First-principles data

Crystal & Symmetry & Method & Remark & Result & experiment \\
\hline
Sc₂(CN₂)₃ & C2/m, no. 12 & DD-r²SCANH & - & DD-r²SCANH direct–fundamental gap difference Eg,dir − Eg 0.35 eV & - \\
Tl₃(TeO₃)F & R3, no. 146 & r²SCAN & - & ε∞ (r2SCAN) 4.89 & - \\
Ca2ZnGe3 & P63/mmc & r²SCAN & - & fraction of incident solar radiation absorbed by a flat surface 52 %; localised surface plasmon Q factor (−ε1/ε2) for 300 nm light 0.49; reflectance at 300 nm 53 %; luminous transmittance in daylight (10 nm film) 18 %; reflectance difference between polarizations at 300 nm 18 points & - \\
layered LiCoO₂ & R3̄m, no. 166 & r²SCAN & - & ρ_calc 5.12 g cm⁻³; E_compound − E_competing phases -53 meV atom⁻¹; cohesion energy 4.75 eV per atom & density 5.1 g/cm³ (α-NaFeO2 type, theoretical (X-ray) density) \\
LiNbRhIn & F-43m & HSE06, on the structure from r²SCAN, of the electrons alone & - & refractive index n (HSE06) 4.760; optical birefringence from the HSE06 hybrid functional 0.000 & - \\
PbO & Pmn2₁, no. 31 & a switching path (energies and Berry phases in r²SCAN+rVV10) & - & theoretical polarization switching field 1.1 MV/cm & - \\
Zn₃F₇ & Pmmm, no. 47 & r²SCAN+rVV10 & - & mean atomic volume 13.1 Å³ per atom & - \\
BiNbHTe & R3m, no. 160 & r²SCAN & - & total magnetic moment per atom 0.12 μB per atom & - \\
PaPtIn & F4̄3m, no. 216 & r²SCAN & - & mean atomic volume 24.4 Å³ per atom & - \\
antiperovskite Ca3PbO & Pm-3m & HSE & - & Eg^HSE06 0.39 eV & - \\
ScNb₃In₂C₂ & P3m1, no. 156 & r²SCAN & - & calculated E_gap 0.00 eV & - \\
Cs₂Nb₃ReO₁₂ & R3m, no. 160 & r²SCAN & - & ρ_calc 5.33 g cm⁻³; E_compound − E_competing phases 16 meV atom⁻¹; cohesion energy 6.04 eV per atom & - \\
Er2AlSi2 & Immm & r²SCAN & 4f moments left out & total magnetic moment per atom 0.00 μB per atom & - \\
Li2PbSn & I4/mmm & r²SCAN & - & phonon contribution to the resistivity at T = 300 K along the best-conducting axis 8.33 uOhm cm; resistivity anisotropy ρ_max/ρ_min 1.96; ρph(77 K) from Ziman's formula with r2SCAN 2.07 uOhm cm; temperature coefficient of resistivity (TCR) due to electron-phonon scattering at 300 K, calculated with r2SCAN 0.347 % per K; Drude momentum relaxation time at T = 300 K calculated with r²SCAN 6.2 fs; r2SCAN plasma frequency 8.91 eV & - \\
CaSiH & Cmcm, no. 63 & phonons alone in r²SCAN, at 300 K & - & electron λ_mfp(300 K) 7.1 nm & - \\
L21 Co₂VSi & - & GGA-PBEsol & - & phonon contribution to the resistivity at T = 300 K along the best-conducting axis 64.56 uOhm cm; average phonon-limited current spin polarization 69 %; abs(mean current spin polarization), e–ph scattering only 69 %; highest spin polarisation of the phonon-limited conductivity along any direction 69 % & - \\
AgScS₂ & R3m, no. 160 & G₀W₀@r²SCAN (with r²SCAN's spin-orbit coupling added) & - & calculated direct QP gap (G₀W₀+SOC) 3.21 eV; calculated direct QP gap minus fundamental QP gap (G_0W_0, SOC included) 0.78 eV & - \\
CsAu(OH)₂ & C2, no. 5 & HSE & - & calculated E_gap 4.41 eV & - \\
CdAlSbTe & R3m & r²SCAN & - & total magnetic moment per atom 0.00 μB per atom & - \\
CaN₂ & I4/mmm, no. 139 & r²SCAN+rVV10, from the Fermi surface & - & mean free-carrier plasma frequency ωpl 5.62 eV & - \\
AlGe2HTe & P3m1 & r²SCAN+rVV10 & - & mean atomic volume 23.6 Å³ per atom & - \\
half-Heusler MgPtSn & - & GGA-PBEsol & - & E_form -0.67 eV per atom & - \\
RbLiTiO₃ & Cmcm, no. 63 & GGA-PBEsol & - & E_form -2.56 eV per atom & - \\
YScCl3 & C2/m & HSE & - & calculated smallest direct band-gap energy Eg,dir 1.26 eV & - \\